DFT results

Calculations on Ag at the fcc Rh Σ5 (310)[001] symmetric tilt GB (0.91 nm² per solute atom) with r2SCAN (remark: this method missed its lab check) yield a minimum segregation energy over all sites, relative to a substitutional site in bulk Rh (negative if bound) of -0.75 eV.